Compound  Space group  Case  Functional  Remark  Result
monoclinic HfO2  -  scandium-on-hafnium substitution neighboring a missing oxygen atom, charge 0, spin 1/2, on the O site with 3 Hf at a mean 2.08 Å, about C1 symmetry, nucleus: O with 3 Hf at 2.04 to 2.16 Å, 3.73 Å from the atom with the most spin  PBEsol on HSE06 geometries  -  isotropic ¹⁷O hyperfine coupling a -7.45 MHz; axial ¹⁷O hyperfine coupling b (A∥ = a + 2b) -1.19 MHz; quadrupole coupling eQVzz/h of ¹⁷O 0.89 MHz; net spin on the atom (in its Voronoi cell) 0.033 electrons
aqueous cleavage of the Ga-O bond of Ga(OH)2(H2O)-OIn(OH)2(H2O) (a cluster model of an oxide of In, Ga, Zn or Sn, such as IGZO or ITO) by HF with H3O⁺  -  3 more waters included explicitly, 1 mol dm⁻³ etchant with its components already associated, metal first takes up the new ligand  r²SCAN-D4/SMD//B3LYP-D4  this method missed its lab check; the metal has fewer neighbors than in many solids, so may react far more easily than its film; the metal may hold too few waters; ωB97M-V's barriers on metals are below measured ones; forms with a further bridge, which can be much lower, were left out  Gibbs energy barrier at 25 °C (largest rise from the reactants or any minimum reached first) 30.9 kJ/mol; log10 of the Eyring rate per bond in s⁻¹ (25 °C, 1 mol/L of preassociated etchant) 7.4
alpha-Al2O3  -  germanium-on-aluminum substitution neighboring a hafnium-on-aluminum substitution, charge -1, spin 1/2, about C3 symmetry, nucleus: Al with 6 O at 1.85 to 1.98 Å, 4.73 Å from the atom with the most spin, mean of 3 alike  r²SCAN on HSE06 geometries  -  quadrupole coupling eQVzz/h of ²⁷Al 2.19 MHz; net spin on the atom (in its Voronoi cell) 0.001 electrons
O interstitial near the amorphous HfO2/amorphous SiO2 interface  -  depth 1.3 Å in amorphous HfO2 measured from interface 1, bonds to 3 Hf in the +1 charge state and to 1 Hf and 1 Si in the -2 state  r2SCAN  one site in one model; includes a wider rearrangement of the stack; the defect moves or rebonds away from this site; not converged with the cell's size; its depth differs with its charge; the same calculation in HSE06 missed its lab check  effective correlation energy U (charge -1) -0.80 eV
amorphous SiO2 with 2.1 OSiMe3 and 2.1 OH per nm²  -  C atom (in C3H6O; bonded to 3 H and C; one of 2 alike) of reacted acetone (turned into C4H9O (with CH3 from the slab, on Si)), coverage 0.69 per nm²  r²SCAN ΔSCF on r²SCAN+rVV10 geometries  not checked against measurements; one small patch, and a learned potential made the glass; the surface is metastable, as it has a lower form; other products may be lower  core-level C 1s binding-energy shift (relative to C bonded to 3 H and C in gaseous acetone) -1.71 eV; initial-state part of the C 1s shift (relative to C bonded to 3 H and C in gaseous acetone) -0.68 eV; final-state (screening) part of the C 1s shift (relative to C bonded to 3 H and C in gaseous acetone) -1.03 eV
ferroelectric Pca2_1 Hf0.5Zr0.5O2(001) film sandwiched between Ti-terminated TiN(111) electrodes under short-circuit conditions  -  8 cation planes thick, ordered alloy, rock-salt TiN strained to fit the film, abrupt single-domain model, polarization counted from cubic fluorite, with 1 O removed for each outermost cation at its top interface, at the bottom electrode  TASK on r²SCAN+rVV10 geometries  the same calculation in r2SCAN+rVV10 missed its lab check; a band edge is near the Fermi level in r2SCAN+rVV10, so carriers may spill into the film; electrons in the film probably pin an interface's barrier; includes any change in the interface's bonding  change in the electron barrier on polarization switching (pointing away from the electrode minus toward it) 0.49 eV
an N dangling bond (backed by three Ga) with S in place of the N near the interface of SiO2 on the polar faces of GaN  -  1.1 Å into the GaN from interface 2, the N face, (000-1), of GaN against SiO2  HSE06  one site in one model; a metastable level; the defect moves or rebonds away from this site; this method missed its lab check  transition level above valence band of GaN (+2/+1) 1.44 eV
amorphous In-Ga-Zn oxide (In:Ga:Zn = 1:1:4)  -  Zn atom (bonded to 4 O and 1 H; to 4 O without the defect; 2.19 Å from the defect) at an O vacancy holding two H (charge 0; as two H on metals; the missing O was bonded to 1 In, 1 Ga and 2 Zn; nearest metals Ga at 1.8 Å, Zn at 2.1 Å, In at 2.4 Å, Zn at 2.6 Å and Ga at 3.3 Å)  HSE06 on r²SCAN geometries  such values missed their lab check; a learned potential made the glass  quadrupole coupling C_Q of ⁶⁷Zn -23.1 MHz
an interstitial O2 molecule in amorphous In-Ga-Zn oxide (In:Ga:Zn = 1:4:1)  -  at a site beside a void where it rests at charge 0 as a triplet O2 molecule, with O bonded to no metal, and O bonded to In at 2.50 Å  DD-PBE0  a learned potential made the glass; not checked against measurements, and a related check on crystals missed; one site in one model  transition level below conduction band (0/-2) 1.41 eV; transition level below conduction band (0/-1) 1.49 eV; transition level below conduction band (-1/-2) 1.32 eV
MgO  No. 225  scandium-on-magnesium substitution neighboring a scandium-on-magnesium substitution, energetically preferred configuration in each charge state  DD-r²SCAN  not checked against measurements  relaxation volume (charge 0) 11.2 Å³
hydrogen-terminated Ge(001)-2×1 surface  -  reaction CH3(g) + H* → CH4(g) (abstraction by a radical) at a surface Sn atom next to Ge, 2.56 nm² surface cell  HSE06-D3(BJ)//r²SCAN+rVV10 with a CCSD(T) cluster correction  r2SCAN+rVV10 missed its lab check on barriers; no saddle was found; the barrier from the intact adsorbed state is unknown  overall barrier (largest rise from any state to a later one, desorption included) 0.16 eV
3C-SiC  F-43m  Al on Si's site next to Al on Si's site, in its lowest form at each charge  HSE06  not checked against measurements  change in formation energy at a hydrostatic volume change of -1.5% (charge 0) 159 meV; change in formation energy at a hydrostatic volume change of +1.5% (charge 0) -158 meV; change in formation energy at -2% biaxial strain in the (001) plane in the most favourable orientation (charge 0) 63 meV; change in formation energy at +2% biaxial strain in the (001) plane in the most favourable orientation (charge 0) -424 meV; change in formation energy at -1% strain under uniaxial stress along [110] in the most favourable orientation (charge 0) -55 meV; change in formation energy at +1% strain under uniaxial stress along [110] in the most favourable orientation (charge 0) -117 meV
β-ZrF4 (100) facet  -  reaction Zr* + F* + H2O(g) → Zr(OH)* + HF(g) at a top Zr atom (originally bonded to 6 F), 1.54 nm² surface cell  rev-vdW-DF2//r²SCAN+rVV10  not checked against measurements  reaction energy of the ligand's uptake 0.25 eV
bare Ni(111)  -  ordered monolayer of the amine C10H6F17N (R-NH2 → RNH2*, R = 1H,1H,2H,2H-perfluorodecyl), 3.21 molecules per nm², 1 per cell  r²SCAN+rVV10 on rev-vdW-DF2 geometries  this kind of calculation missed its lab check; such changes were mostly too negative  change in work function on coating -1.32 eV
β-Si3N4  No. 176  silver-on-silicon substitution, charge -2, spin 1/2, about Cs symmetry, nucleus: N with 2 Si at 1.63 to 1.64 Å and 1 Ag at 2.09 Å, 2.09 Å from the atom with the most spin, mean of 2 alike  HSE06  -  net p spin on the atom (in its PAW sphere) 0.029 electrons
Mn_Ni at the (111) twin boundary of MnP-type NiSi  -  one impurity atom per 1.14 nm²  PBEsol  not checked against measurements; the cut leaves faces that lie above the crystal's plain ones  Rice-Wang change in the work of separation per solute atom (negative if embrittling) (solute left where the cleavage finds it) 0.49 eV